An O atom (bonded to 2 In and 2 Ga at 1.88 to 2.36 Å) in amorphous In-Ga oxide (In:Ga = 1:1) (defect-free, quenched sample 6) was studied in r2SCAN with semicore states (remark: such values missed their lab check; a learned potential made the glass), where its NQCC C_Q for ¹⁷O equals 2.94 MHz. Within LAK on r2SCAN geometries, an O atom (bonded to 3 Ga; 2.56 Å from the defect) (the higher in coupling of 2 such) at an O vacancy holding one H (charge +1; as H on metal; the missing O was bonded to 3 Ga; nearest metals Ga at 1.7 Å, Ga at 2.1 Å, Ga at 2.3 Å, Ga at 3.3 Å and Ga at 3.3 Å) in amorphous Ga2O3 (remark: such values missed their lab check; a learned potential made the glass) is found to have a NQCC C_Q for ¹⁷O of 5.23 MHz. An O atom (bonded to 3 Ga and 1 Zn; 3.36 Å from the defect) at interstitial H (charge -1; as H on metal; nearest metals Ga at 1.6 Å, Zn at 1.8 Å, Ga at 3.0 Å, Ga at 3.1 Å and Ga at 3.2 Å) in gallium zinc oxide (amorphous, 2 Ga per 1 Zn) was studied in HSE06 on r2SCAN geometries (remark: such values missed their lab check; a learned potential made the glass; usually not the lowest form at this charge; includes a lasting rearrangement of the glass), where its NQCC C_Q for ¹⁷O equals -3.36 MHz. Within HSE06 on r2SCAN geometries, an O atom (bonded to 2 In and 1 Ga; to 3 In and 1 Ga without the defect; 2.31 Å from the defect) at an O vacancy (charge +2; the missing O was bonded to 2 In and 1 Ga; nearest metals Ga at 2.1 Å, In at 2.2 Å, In at 2.3 Å, In at 3.2 Å and Zn at 3.3 Å) in amorphous In-Ga-Zn oxide (In:Ga:Zn = 3:1:1) (remark: such values missed their lab check; a learned potential made the glass; includes a lasting rearrangement of the glass) is found to have a NQCC C_Q for ¹⁷O of 5.00 MHz.